Q: What does r2SCAN give for η-Hf<sub>3</sub>N<sub>2</sub>?
A: The electron-phonon resistivity at 300 K is 29.4 μΩ·cm.